Task: estimate the CHGNet 0.3.0 (machine-learned potential) result for MgCdNi4O8 (F-43m).
Answer: lowest optical phonon frequency at Γ (imaginary shown as negative) -144.7 cm⁻¹

Q: What does PBE give for rhombohedral LuRbS2 (R-3m)?
A: The lowest optical phonon frequency at Γ (imaginary shown as negative) is 67.10 cm⁻¹, the one-third of the trace of the high-frequency dielectric tensor is 4.885, the orientationally averaged refractive index in the long-wavelength limit is 2.210 and the birefringence Δn (ne − no) is -0.239.

Q: What does PET-OMAD-S (machine-learned potential) give for rhombohedral CSi3 (R-3m)?
A: The lowest optical phonon frequency at Γ (imaginary shown as negative) is -84.31 cm⁻¹.

Task: estimate the SevenNet-l3i5 (machine-learned potential) result for LaLuO2S (P3m1).
Answer: lowest optical phonon frequency at Γ (imaginary shown as negative) 42.03 cm⁻¹

Task: estimate the PBE result for a sheet of MoSe2 (-1% biaxial strain in its plane).
Answer: lowest optical phonon frequency at Γ (imaginary shown as negative) 163.4 cm⁻¹

Task: estimate the SevenNet-l3i5 (machine-learned potential) result for ScYBiAlO6 (R3).
Answer: lowest optical phonon frequency at Γ (imaginary shown as negative) 106.2 cm⁻¹

Task: estimate the EAM (force field) result for orthorhombic CoFe2Ni (Pmm2).
Answer: lowest optical phonon frequency at Γ (imaginary shown as negative) 55.76 cm⁻¹

Q: What does MACE-MPA-0 (machine-learned potential) give for tetragonal HfN2V (P4/mmm)?
A: The lowest optical phonon frequency at Γ (imaginary shown as negative) is 85.67 cm⁻¹.

Task: estimate the PBE result for hexagonal hafnium diboride.
Answer: lowest optical phonon frequency at Γ (imaginary shown as negative) 434.0 cm⁻¹

Q: What does optB88-vdW give for HfTe2 (P-3m1) (-3% uniaxial strain along [1-100])?
A: The lowest optical phonon frequency at Γ (imaginary shown as negative) is 77.03 cm⁻¹.

Task: estimate the MACE-MPA-0 (machine-learned potential) result for tetragonal As3K5Sr2 (I4/mmm).
Answer: lowest optical phonon frequency at Γ (imaginary shown as negative) 39.26 cm⁻¹

Q: What does PET-OMat-S (machine-learned potential) give for tetragonal Co2Fe2Pd3 (I4mm)?
A: The lowest optical phonon frequency at Γ (imaginary shown as negative) is 72.77 cm⁻¹.

Task: estimate the rev-vdW-DF2 result for 1T-platinum disulfide (P-3m1).
Answer: lowest optical phonon frequency at Γ (imaginary shown as negative) 289.3 cm⁻¹

Q: What does PET-OMat-S (machine-learned potential) give for rhombohedral B2CaCrO6 (R-3)?
A: The lowest optical phonon frequency at Γ (imaginary shown as negative) is 179.2 cm⁻¹.

Task: estimate the SevenNet-0 (machine-learned potential) result for HgSbTe2 (P-6m2).
Answer: lowest optical phonon frequency at Γ (imaginary shown as negative) -79.16 cm⁻¹

Task: estimate the PET-OMAD-S (machine-learned potential) result for orthorhombic C3Si3SnTa (Pmm2).
Answer: lowest optical phonon frequency at Γ (imaginary shown as negative) -251.8 cm⁻¹

Q: What does RPBE give for hexagonal BaSi2 (barium disilicide) (P6/mmm) (at p = 2 GPa)?
A: The lowest optical phonon frequency at Γ (imaginary shown as negative) is -63.36 cm⁻¹.

Q: What does PBEsol give for tetragonal AlAs2Ga2P (I-4m2) (-3.6% biaxial strain parallel to (100))?
A: The lowest optical phonon frequency at Γ (imaginary shown as negative) is 73.33 cm⁻¹.

Q: What does PET-MAD-S 1.6+D3(BJ) (machine-learned potential) give for tetragonal BrFNa (I4/mmm)?
A: The lowest optical phonon frequency at Γ (imaginary shown as negative) is 51.80 cm⁻¹.

Q: What does Stillinger-Weber (force field) give for cubic Cd4SeTe3 (P-43m) (+1.5% biaxial strain parallel to (111))?
A: The lowest optical phonon frequency at Γ (imaginary shown as negative) is 75.88 cm⁻¹.

Task: estimate the PBEsol result for Ba2ZrTiO6 (Fm-3m).
Answer: lowest optical phonon frequency at Γ (imaginary shown as negative) 119.2 cm⁻¹, one-third of the trace of the high-frequency dielectric tensor 5.700, orientationally averaged refractive index in the long-wavelength limit 2.388 and birefringence Δn (ne − no) 0.000

Q: What does GFN1-xTB (tight binding) give for hexagonal MoS4Zr (P-6m2) (-1.6% biaxial strain parallel to (0001)) (remark: doubtful: it relaxed to a cell whose proportions differ from the given one's by over 8%)?
A: The lowest optical phonon frequency at Γ (imaginary shown as negative) is 23.87 cm⁻¹.

Q: What does r2SCAN give for trigonal Cd3Se2Te (P3m1) (+3% biaxial strain parallel to (0001))?
A: The lowest optical phonon frequency at Γ (imaginary shown as negative) is 29.05 cm⁻¹.

Q: What does MACE-MPA-0 (machine-learned potential) give for monoclinic La2O8PTa (Cm)?
A: The lowest optical phonon frequency at Γ (imaginary shown as negative) is -543.7 cm⁻¹.

Task: estimate the PBEsol result for trigonal Cl3Cs2Na (P-3m1).
Answer: lowest optical phonon frequency at Γ (imaginary shown as negative) 43.18 cm⁻¹

Q: What does PET-OMat-S (machine-learned potential) give for hcp hafnium (P6_3/mmc)?
A: The lowest optical phonon frequency at Γ (imaginary shown as negative) is 73.17 cm⁻¹.

Q: What does PET-OMAD-S+D3(BJ) (machine-learned potential) give for rhombohedral P2PbSi (R3m) (at p = 2 GPa)?
A: The lowest optical phonon frequency at Γ (imaginary shown as negative) is 39.50 cm⁻¹.

Q: What does PBE+D4 give for a freestanding sheet of InTe (indium monotelluride)?
A: The lowest optical phonon frequency at Γ (imaginary shown as negative) is 27.17 cm⁻¹.

Q: What does PBEsol give for cubic Ag2O (Pn-3m) (-0.5% biaxial strain in the (001) plane)?
A: The lowest optical phonon frequency at Γ (imaginary shown as negative) is 43.26 cm⁻¹.

Q: What does PBE give for tetragonal CaZrO3 (calcium zirconate) (P4mm) (in the PbZrO3 lattice)?
A: The lowest optical phonon frequency at Γ (imaginary shown as negative) is 41.91 cm⁻¹.

Task: estimate the PBEsol result for tetragonal Al2O6SrZr (I-42m).
Answer: lowest optical phonon frequency at Γ (imaginary shown as negative) -232.6 cm⁻¹, one-third of the trace of the high-frequency dielectric tensor 4.684, orientationally averaged refractive index in the long-wavelength limit 2.164 and birefringence Δn (ne − no) 0.071

Task: estimate the PET-OMAD-S+D3(BJ) (machine-learned potential) result for trigonal S4Se4SiSn3 (P-3m1).
Answer: lowest optical phonon frequency at Γ (imaginary shown as negative) 23.88 cm⁻¹